Simulation summary

## CuCr2WO8 in Cmmm
r2SCAN+U results
2p orbital population per O atom (occupied states): 4.9
centroid of the occupied O 2p PDOS (EF = 0): -3.91 eV

## Sc2CoSi2 in C2/m
r²SCAN results
calculated band gap: 0.0 eV

## Cs2AuZnO in P2_1/m
r2SCAN+rVV10 results
EFG Vzz (Zn): -13.8 ×10²¹ V/m²
Zn-site field-gradient asymmetry parameter: 0.74
Zn quadrupolar coupling constant CQ (absolute value): 40.8 MHz
highest NQR transition frequency for Zn: 11.2 MHz
EFG Vzz (O): 4.26 ×10²¹ V/m²
O-site field-gradient asymmetry parameter: 0.50

## Zr2MnAl3 in R-3m
r²SCAN results
EFG Vzz (Zr): 0.86 ×10²¹ V/m²
Zr-site field-gradient asymmetry parameter: 0.11
Zr quadrupolar coupling constant CQ (absolute value): 3.66 MHz
highest NQR transition frequency for Zr: 1.10 MHz
EFG Vzz (Mn): 0.77 ×10²¹ V/m²
Mn-site field-gradient asymmetry parameter: 0.50